DFT results

crystal & functional & computed band gap [eV] & experiment \\
\hline
3C-GaP & DFT-PBE & 1.59 & band gap 2.26 eV (zinc blende, indirect) \\